Computed values

Calculations on Pt2Si [I4/mmm, No. 139] (0.2 at.% excess Pt) with r²SCAN + dilute-defect thermodynamics (remark: this method missed its lab check on diffusion in compounds) yield an E_a,eff for V_Pt-mediated diffusion along [001] at 300 °C (formation + migration) of 3.57 eV and an effective activation energy of Pt interstitial diffusion along the c axis at 300 °C (formation + migration) of 3.30 eV.
With RPBE + dilute-defect thermodynamics, we obtain for Pt2Al3 [P-3m1] (0.2 at.% excess Pt) (remark: the same calculation in r2SCAN missed its lab check on diffusion in compounds; a lower path may exist) an E_a,eff for V_Pt-mediated diffusion along [001] at 300 °C (formation + migration) of 5.51 eV, an apparent c-axis diffusion activation energy at 300 °C, Al antisite–vacancy complex mechanism, formation plus migration of 9.49 eV, an apparent c-axis diffusion activation energy at 300 °C, Pt antisite–vacancy complex mechanism, formation plus migration of 1.70 eV, an effective activation energy for divacancy-mediated diffusion along the c axis at 300 °C (formation + migration) of 5.02 eV and an effective activation energy of Pt interstitial diffusion along the c axis at 300 °C (formation + migration) of 2.87 eV.